First-principles data

Si vacancy with added 2 H near the interface of SiO2 on the polar faces of 4H-SiC, depth 0.7 Å in the 4H-SiC, SiO2 on Si-face (0001), interface 1 by DFT-HSE06 (remark: one site in one model; the defect moves or rebonds away from this site; includes a wider rearrangement of the stack; not checked against measurements) -> binding energy (positive if bound) relative to 2 separate atoms of interstitial H 7.0 Å into the 4H-SiC (Fermi level at mid-gap of 4H-SiC) 6.59 eV